First-principles data

Task: estimate the r²SCAN+rVV10 result for gaseous AlF2Cl.
Answer: association energy of two monomers per dimer, negative if bound -2.20 eV

Task: estimate the LDA result for Si-doped m-HfO2 (P21/c), 6.25 cat% Si (clamped to the polar phase's (001) plane at 0% biaxial strain, in its own lowest orientation, one quasi-random Hf30Si2O64 cell) (remark: not checked against measurements).
Answer: mean static dielectric constant at fixed strain 17.1, εzz(0) at fixed strain, z along the film normal, long and twofold axes perpendicular to z 20.0, average high-frequency dielectric constant ε∞ 4.90, lowest principal clamped static permittivity ε^S 14.6, ε2^S (static, ε1^S ≤ ε2^S ≤ ε3^S, principal values) 16.5 and ε_max^S (static, largest principal value) 20.1

Task: estimate the r²SCAN molecular dynamics result for one impact of a neutral 15 eV He atom on clean (100)-oriented tungsten surface (incident along the normal, on a line that passes 0.81 Å from W at the top and 1.67 Å from W 1.5 Å below the top, slab at 0 K) (remark: not checked against measurements; one trajectory, not a mean).
Answer: KE of reflected He 14.12 eV, percentage of initial kinetic energy retained by the reflected helium 94.1 %, angle of reflection θr of He relative to the normal 34 degrees and angle through which the reflected He projectile is deflected from its original direction 146 degrees

Task: estimate the DD-PBE0 result for H at an interstitial site in amorphous In-Ga oxide (In:Ga = 1:2 at. ratio) (180-atom sample no. 7, Fermi level at the conduction band minimum, against ½H2) (remark: a learned potential made the glass; not checked against measurements).
Answer: formation energy at the most stable site in charge state +1 -0.44 eV, energy of formation at the most favourable site (charge -1, only the hydride included at -1) 0.12 eV and energy of formation at the most favourable site as a hydroxyl group with two neighbouring trapped electrons (charge -1) -0.24 eV

Q: What does GGA-PBEsol give for polar orthorhombic (Pca21) Hf0.5Zr0.5O2 with Si on 6.25% of the cation sites (clamped to the polar phase's (001) plane at 0% biaxial strain, in its own lowest orientation, one quasi-random Hf15Zr15Si2O64 cell) (remark: not checked against measurements; the monoclinic phase is strongly distorted)?
A: The energy relative to the monoclinic film is 33.8 meV per formula unit.

Q: What does r²SCAN+rVV10 give for wurtzite-structure AlN with 50% of its cation sites occupied by Y (stress-free, one quasi-random Al24Y24N48 cell)?
A: The volumetric mass density is 4.351 g/cc, the effective polar optical phonon frequency in the plane normal to c is 485 cm^-1 and the effective frequency of polar phonons polarised along c is 382 cm^-1.

Q: What does one-shot HSE06 on r²SCAN+rVV10 orbitals and geometries give for a free-standing (101) slab of tetragonal (P42/nmc) ZrO2 with 6 cation layers (indexed on a 3.6 × 3.6 × 5.2 Å cell, bare, doped with 2 Al for Zr and 1 O vacancy per 45 Å² cell, dopants in the second cation layer) (remark: the same calculation in r2SCAN+rVV10 missed its lab check; the doped film is only metastable with the dopants in the middle)?
A: The dopant site energy relative to the mid-film position (negative = more stable) is -0.567 eV per Al.

Task: estimate the CCSD(T)//ωB97X-D3(BJ) result for the gas-phase ion-pair formation e⁻ + Mo(O)EtCl → MoOCl⁻ + C2H5⁺ + e⁻ (remark: not checked against measurements; some of this molecule's thresholds have a large triples correction; a ground state's spin is unsure).
Answer: Eth (thermochemical, 0 K) 9.28 eV

Q: What does GGA-PBEsol give for a 3-atom Cu cluster on bare Ge(100), with buckled dimers (p(2×2)) (unreacted with the surface) (remark: the same calculation in r2SCAN+rVV10 missed its lab check; may include a change of the surface itself; an atom lies within the surface)?
A: The energy of the heaped or upright form less the flat-lying form is -0.59 eV.

Task: estimate the scalar-relativistic ωB97M-V result for an isolated pair of neutral V and Cd atoms (lowest electronic state found, relative to the separate atoms) (remark: not checked against measurements).
Answer: E_int at R = 0.6 Å 1024.2 eV, E_int at R = 0.7 Å 576.9 eV, E_int at R = 0.8 Å 343.4 eV, E_int at R = 0.9 Å 215.0 eV, E_int at R = 1 Å 139.4 eV and E_int at R = 1.1 Å 92.47 eV

Q: What does r²SCAN+rVV10 give for a 2-atom In cluster on a free monolayer of MoS2, with one top S in 16 missing (lowest form found, unreacted with the surface) (remark: this method missed its lab check; the flat form isn't level)?
A: The mean adsorption energy per atom relative to free atoms (positive = exothermic) is 2.47 eV.

Task: estimate the RPBE on rescaled rev-vdW-DF2 geometries result for a single sulfur solute atom on a substitutional site 1.9 Å below the (100) surface of palladium (S relaxes off the site) (remark: the same calculation in rev-vdW-DF2 missed its lab check on pure metals).
Answer: E_sub (S from H2S(g) − H2(g), Pd to Pd(s)) -0.06 eV and segregation energy relative to the equivalent site 3.9 Å below the surface (negative if this site is favored) -0.51 eV

Q: What does ωB97M-V without VV10//ωB97X-D3(BJ) give for gaseous InH(NH2) (name: amidohydridoindium) (remark: not checked against measurements)?
A: The isotropic static electronic polarizability is 8.38 Å^3.

Task: estimate the HSE06 result for the C interstitial in m-HfO2 (in its lowest form at each charge) (remark: not checked against measurements).
Answer: strain derivative of the defect formation energy, dE_f/dε, for biaxial tension in the (001) plane, q = +4, EF at the VBM -76 meV/% and formation energy change per unit tensile strain under [100] uniaxial stress, q = +4, EF at the valence band maximum 154 meV/%

Q: What does r²SCAN give for an O atom (neighbours Ga at 1.86 Å (which has 4 O), Ga at 1.89 Å (3 O), Zn at 1.96 Å (4 O); 2.89 Å from the defect) at an O vacancy (charge +1; the missing O was bonded to 1 Ga and 2 Zn; nearest metals Ga at 1.8 Å, Zn at 2.1 Å, Zn at 2.1 Å, Zn at 3.2 Å and Zn at 3.5 Å) in amorphous phase of InGaZnO4 (3 K/ps quench) (remark: a learned potential made the glass; this form is never the stable one in HSE06)?
A: The spin-up minus spin-down s-electron count in the atomic PAW sphere is 0.008 electrons and the np↑ − np↓ within the atomic PAW sphere is 0.048 electrons.

Q: What does r²SCAN on r²SCAN+rVV10 geometries give for the reaction Si-F + NH3 → Si-NH2 + HF of one molecule with one Si-F bond in fluorosilicate glass (SiOF) with 7% F (modelled as Si36F8O68) (at one 1.58 Å bond picked as typical, with the attacked Si bonded to F at 1.58, O at 1.60, O at 1.61 and O at 1.61 Å, and the leaving F to 1 Si) (remark: not checked against measurements; the glass is a bond-switching model)?
A: The ΔE(free molecule + empty glass → pre-reaction complex) is -0.16 eV.

Q: What does transition-state theory on optB88-vdW//r²SCAN+rVV10 give for the reaction C2F3O2* + H2 → CF3COOH + H* at a full inhibitor layer of CF3COOH (bound by CF3COOH + NH2* → C2O2F3* + NH3; 3.4 per nm²) on amorphous Si3N4, surface groups: 4.3 NH2/nm² + 4.3 NH/nm² (1.16 nm² cell, gas at 10 Pa) (remark: r2SCAN+rVV10 missed its lab check on layers' densities and losses; its edge-sharing tetrahedra may be unusually reactive; one patch of a glass that a learned potential made; the loss may only thin the layer; the slab has a lower form)?
A: The log10(r_net / s⁻¹) per site at 150 °C, competing reactions neglected is -20.3, the log10(r_net / s⁻¹) per site at 250 °C, competing reactions neglected is -16.0, the log10(r_net / s⁻¹) per site at 350 °C, competing reactions neglected is -13.0 and the log10(r_net / s⁻¹) per site at 450 °C, competing reactions neglected is -10.9.

Task: estimate the r²SCAN+rVV10 result for AlCl3 adsorbed on fluorinated bixbyite Y2O3(111), with 9.3 F per nm² (coverage 0.52 per nm², intact) (remark: not checked against measurements; one of several forms of this termination).
Answer: adsorption energy referenced to half a gas-phase Al2Cl6 molecule -2.57 eV

Task: estimate the HSE06 result for an Al atom occupying a La lattice site adjacent to the H interstitial in hexagonal La2O3 (in its lowest form at each charge) (remark: not checked against measurements).
Answer: hydrostatic strain-induced shift in formation energy for charge state q = +1 at ΔV/V = -1.5%, with EF at the valence band maximum -12 meV, hydrostatic strain-induced shift in formation energy for charge state q = +1 at ΔV/V = +1.5%, with EF at the valence band maximum -4 meV, formation energy at -2% (001) biaxial strain relative to the unstrained crystal, charge state +1, Fermi level at the valence band maximum -439 meV, formation energy at +2% (001) biaxial strain relative to the unstrained crystal, charge state +1, Fermi level at the valence band maximum 361 meV, strain-induced shift in formation energy for the lowest-energy defect orientation, uniaxial stress along [100], -1% strain, q = +1, EF = E_VBM -23 meV and strain-induced shift in formation energy for the lowest-energy defect orientation, uniaxial stress along [100], +1% strain, q = +1, EF = E_VBM 8 meV

Q: What does RPBE + transition-state theory with r²SCAN vibrations give for Al3Ti (I4/mmm) (stoichiometric crystal, D022 structure) (remark: the same calculation in r2SCAN missed its lab check on diffusion in compounds; a lower path may exist)?
A: The diffusion activation energy Q of Al in the c direction at 300 °C (net atomic transport, not tracer) is 3.26 eV, the log10 D_Al (cm²/s) at 100 °C, ∥ c, net transport, not tracer is -44.3, the log10 D_Al (cm²/s) at 300 °C, ∥ c, net transport, not tracer is -29.0 and the log10 D_Al (cm²/s) at 400 °C, ∥ c, net transport, not tracer is -24.7.

Task: estimate the PBEsol on r²SCAN geometries result for Si impurity in ZrN (Fm-3m) (rich limits set by the pure elements or spontaneous vacancies, ignoring other compounds) (remark: the same calculation in r2SCAN missed its lab check).
Answer: Zr-rich equilibrium activation enthalpy of diffusion via V_Zr, with its most stable site as the zero of energy 8.54 eV, activation energy for N-vacancy-mediated diffusion at equilibrium under Zr-rich conditions, referenced to the most stable site 3.27 eV, activation energy for Zr-vacancy-mediated diffusion at equilibrium under N-rich conditions, referenced to the most stable site 3.81 eV and N-rich equilibrium activation enthalpy of diffusion via V_N, with its most stable site as the zero of energy 10.43 eV

Q: What does HSE06 give for interstitial F (F_i) diffusion in Si (path: the lowest for long-range travel, charge -1) (remark: the same calculation in r2SCAN missed its lab check)?
A: The ΔVm (> 0 if the migration barrier rises under compression) is 0.7 Å^3, the rate of change of the diffusion barrier with equibiaxial tensile strain in the (001) plane is -5 meV/%, the lower limit over orientations of the slope of hopping barrier versus tensile strain, uniaxial loading along [110] is -40 meV/% and the upper limit over orientations of the slope of hopping barrier versus tensile strain, uniaxial loading along [110] is 35 meV/%.

Q: What does B2GP-PLYP-D3(BJ)//ωB97X-D3(BJ) give for the removal of one chlorine atom from an isolated TiCl(NH2)2 molecule to leave Ti(NH2)2 (remark: not checked against measurements)?
A: The dissociation energy at 0 K is 5.06 eV.

Task: estimate the harmonic transition-state theory on r²SCAN+rVV10//rev-vdW-DF2 result for the reaction BHBr2* → BHBr* + Br* on Mo(110) (remark: the same calculation in rev-vdW-DF2 missed its lab check on barriers; the saddle is mainly another motion than the bond's breaking).
Answer: log10 kf(200 °C) in s⁻¹ 12.2, log10 kf(300 °C) in s⁻¹ 12.2, log10 kf(400 °C) in s⁻¹ 12.2, log10(k_rev/s⁻¹) at 300 °C, per site at unit coverages 0.7 and log10 of the reaction probability per gas-surface collision at 300 °C 0.0